Relaxed structures from a DFT study of these cases:
- methoxo(methyl)bis(methylcyclopentadienyl)hafnium adsorbed on amorphous Al2O3 with 7.2 F per nm²
- the reaction F* + Hf(MeCp)2Me(OMe) → OMe* + Hf(MeCp)2MeF (Hf(MeCp)2Me(OMe) = methoxo(methyl)bis(methylcyclopentadienyl)hafnium) on amorphous Al2O3 with 7.2 F per nm²
- the reaction F* + Hf(MeCp)2Me(OMe) → Me* + Hf(MeCp)2F(OMe) (Hf(MeCp)2Me(OMe) = methoxo(methyl)bis(methylcyclopentadienyl)hafnium) on amorphous Al2O3 with 7.2 F per nm²
- the reaction Hf(MeCp)2Me(OMe) → Hf(MeCp)2(OMe)* + Me* (Hf(MeCp)2Me(OMe) = methoxo(methyl)bis(methylcyclopentadienyl)hafnium) on amorphous Al2O3 with 7.2 F per nm²

They can include metastable forms and reference structures, such as a clean host or a free molecule. Learned potentials proposed many of the starting structures, and made any amorphous part.

A slab (Al72C14F16H32HfO107), relaxed in r2SCAN+rVV10 with the first 104 atoms held:
242
Lattice="14.9465 0 0 -0.4733 14.8365 0 0 0 35" pbc="T T F"
H 10.179 3.767 6
H 2.469 11.185 6
H 1.038 0.044 6.199
H 8.275 7.462 6.199
H 3.041 3.541 6.731
H 10.277 10.959 6.731
O 0.355 0.411 6.761
O 10.582 3.503 6.829
O 7.592 7.829 6.761
O 2.872 10.921 6.829
H 12.92 3.476 7.071
H 5.21 10.895 7.071
O 3.419 3.941 7.52
O 10.655 11.36 7.52
H 5.532 0.909 7.611
H 12.769 8.327 7.611
O 12.959 4.206 7.703
H 6.51 6.627 7.696
O 5.249 11.624 7.703
H 13.746 14.045 7.696
O 0.907 3.279 7.923
O 9.609 5.759 7.856
O 8.144 10.697 7.923
O 1.899 13.177 7.856
O 2.869 1.349 8.008
O 5.553 1.782 8.013
O 10.105 8.767 8.008
O 12.79 9.2 8.013
O 9.796 0.95 8.106
Al 0.861 1.464 8.097
Al 9.611 2.621 8.104
O 7.967 3.343 8.13
Al 11.228 4.802 8.081
O 2.086 8.368 8.106
Al 8.097 8.883 8.097
Al 1.901 10.039 8.104
O 0.257 10.761 8.13
Al 3.518 12.22 8.081
O 6.423 5.827 8.281
O 13.659 13.245 8.281
Al 8.091 5.105 8.485
Al 0.382 12.523 8.485
Al 4.02 2.601 8.626
O 11.853 6.381 8.639
Al 11.257 10.019 8.626
O 4.143 13.8 8.639
O 14.057 1.818 8.656
O 6.348 9.236 8.656
Al 2.06 4.405 8.78
Al 10.14 7.227 8.85
Al 9.296 11.824 8.78
Al 2.43 14.646 8.85
Al 14.329 3.701 8.858
Al 6.619 11.12 8.858
O 3.364 5.818 9.201
O 10.6 13.236 9.201
Al 6.812 2.434 9.336
O 10.482 3.667 9.326
Al 14.049 9.853 9.336
O 2.772 11.086 9.326
Al 10.332 0.011 9.432
O 1.192 0.202 9.424
Al 2.622 7.429 9.432
O 8.428 7.62 9.424
O 5.396 3.583 9.509
O 0.506 5.039 9.528
Al 5.085 5.312 9.5
O 12.633 11.001 9.509
O 7.743 12.458 9.528
Al 12.322 12.73 9.5
O 2.82 3.28 9.972
O 10.057 10.698 9.972
Al 12.64 7.015 10.114
Al 4.93 14.433 10.114
O 6.635 0.832 10.174
Al 13.199 1.684 10.16
O 8.344 5.219 10.245
O 13.872 8.251 10.174
Al 5.489 9.102 10.16
O 0.634 12.638 10.245
O 11.574 0.961 10.329
O 3.864 8.38 10.329
O 13.266 3.426 10.36
O 5.556 10.844 10.36
O 3.74 0.205 10.503
O 10.977 7.623 10.503
O 8.234 2.634 10.619
O 0.524 10.053 10.619
Al 7.493 6.852 10.739
O 1.411 7.275 10.674
Al -0.217 14.27 10.739
O 8.648 14.694 10.674
Al 9.451 3.925 10.781
Al 1.741 11.344 10.781
O 5.783 6.028 10.955
O 13.02 13.446 10.955
O 13.334 5.786 11.122
O 5.624 13.205 11.122
Al 0.323 5.853 11.183
Al 7.559 13.271 11.183
O 14.385 0.993 11.252
O 6.675 8.411 11.252
Al 7.978 1.094 11.604
Al 0.268 8.512 11.604
Al 2.642 3.58 11.681
Al 12.522 4.311 11.694
Al 9.88 11.002 11.676
Al 4.813 11.746 11.695
O 10.737 4.446 11.875
O 3.024 11.842 11.884
Al 2.888 0.326 12.045
Al 10.117 7.739 12.041
Al 3.321 8.382 12.045
Al 11.048 0.954 12.071
O 1.097 4.451 12.212
O 8.531 6.943 12.227
O 8.334 11.862 12.208
O 0.844 14.345 12.21
O 9.537 1.725 12.531
O 2.747 2.02 12.479
O 1.814 9.142 12.537
O 9.997 9.431 12.458
O 12.352 2.094 12.596
O 11.224 11.686 12.631
O 3.956 4.298 12.665
Al 5.167 5.721 12.689
O -0.028 7.125 12.657
O 4.631 9.456 12.652
Al 12.398 13.139 12.673
O 7.216 14.54 12.666
Al 13.957 1.27 12.897
Al 6.279 8.703 12.903
O 3.693 6.927 12.992
O 11.007 14.367 13.022
O 11.176 6.836 13.121
O 3.475 14.25 13.117
O 5.385 1.971 13.318
O 6.634 4.814 13.337
O 12.61 9.363 13.338
O 13.881 12.219 13.326
O 12.683 4.576 13.508
O 4.944 11.985 13.513
O 6.184 7.125 13.591
O 13.459 14.529 13.579
Al 10.836 5.033 13.682
Al 3.126 12.441 13.692
Al 0.084 13.694 13.723
Al 7.771 6.284 13.752
O 14.377 2.589 13.947
Al 3.721 2.843 13.949
F 9.074 5.039 13.908
Al 10.93 10.233 13.932
F 1.365 12.427 13.916
Al 0.679 3.86 13.954
O 6.663 10.034 13.95
Al 13.604 10.646 14.035
Al 7.953 11.314 13.98
Al 6.38 3.243 14.066
Al 4.88 0.49 14.207
Al 12.099 7.883 14.239
Al 9.402 2.174 14.278
Al 12.471 2.848 14.347
Al 1.673 9.595 14.275
O 10.732 3.291 14.447
Al 0.213 7.02 14.391
Al 4.788 10.275 14.373
Al 7.475 14.417 14.414
O 3.027 10.662 14.477
O 7.782 2.5 14.611
O 0.045 9.874 14.613
O 2.068 3.14 14.699
Al 3.427 7.208 14.734
O 9.262 10.425 14.676
F 9.813 12.885 14.741
O 0.049 5.278 14.79
O 7.209 12.679 14.793
Al 10.558 14.419 14.83
O 9.463 0.463 14.894
O 1.769 7.828 14.868
F 12.091 1.22 15.037
O 13.498 7.167 15.037
F 12.205 11.141 15.038
O 0.968 14.624 15.023
O 5.778 14.6 15.027
O 3.673 1.378 15.085
F 4.982 3.669 15.067
Al 13.144 5.396 15.118
O 8.672 7.199 15.054
O 10.94 8.802 15.134
Al 5.414 12.83 15.13
F 4.427 8.608 15.173
O 11.325 5.763 15.374
O 3.589 13.168 15.385
Al 1.979 1.479 15.652
F 3.79 5.916 15.665
Al 9.226 8.863 15.689
F 13.009 3.775 15.863
F 5.275 11.203 15.878
H 13.276 13.163 16.005
Al 9.791 6.249 16.137
Al 2.074 13.704 16.135
H 13.745 0.109 16.223
O 11.414 13.985 16.411
C 12.849 14.001 16.557
F 0.733 1.945 16.671
F 9.002 4.968 16.824
F 8.11 9.41 16.808
H 10.71 2.55 16.926
H 10.987 10.935 16.884
F 1.239 12.469 16.863
H 8.384 13.123 16.935
F 2.7 0.259 17.133
F 9.98 7.611 17.155
H 8.734 0.008 17.39
H 13.656 11.312 17.356
H 9.136 2.023 17.556
H 13.125 13.864 17.609
C 8.531 13.847 17.744
C 10.136 2.361 17.833
C 10.916 11.244 17.913
H 12.937 1.504 18.02
H 10.004 3.327 18.324
H 8.735 11.191 18.294
C 13.469 11.355 18.428
Hf 10.668 13.697 18.405
H 7.829 13.58 18.541
C 12.221 1.132 18.74
C 10.84 1.416 18.742
C 9.727 11.399 18.658
C 12.023 11.563 18.745
H 13.796 10.4 18.848
H 14.115 12.127 18.849
C 12.516 0.287 19.842
C 10.275 0.738 19.856
C 10.084 11.856 19.946
C 11.497 11.954 19.998
H 9.23 0.753 20.127
H 13.021 14.762 20.122
C 11.305 0.072 20.549
H 9.4 12.085 20.75
H 12.085 12.255 20.852
H 10.715 14.323 21.448
